[HSE06 on r2SCAN+rVV10 geometries] freestanding (112)-oriented tetragonal HfO2 (P42/nmc) thin film with a thickness of 8 cation layers, planes indexed in a 3.6 Å × 3.6 Å × 5.2 Å cell, 3 O → 2 N exchanges at a coverage of 1 per 36 Å² cell on each face (remark: not checked against measurements; it may have no barrier to the lower form; only metastable; the k-mesh can miss a band edge): electron affinity E_vac − EC (bulk EC, avg. of both faces) = 0.69 eV
[r2SCAN+rVV10] Pca2_1 ZrO2 (111) slab in vacuum (6 cation layers), P along c, adsorption of 1 OH⁻ on the P+ surface and 1 H⁺ on the P− surface per 46 Å² (remark: not checked against measurements; sensitive to the arrangement of H; the k-mesh can miss a band edge): electron affinity from the bulk CBM at the positive polar surface = 2.49 eV, bulk-referenced electron affinity (negative polarization face) = 2.05 eV